First-principles data

Within r2SCAN meta-GGA, LiTe [P42/mcm] is found to have a volume of 27.6 Å³/atom.